{"compound": "Ba₃Ag₄Sn₂", "space_group": "C2/m, no. 12", "system": "(001) face, 9.3 Å thick", "method": "r2SCAN meta-GGA", "surface energy [J/m²]": 0.50}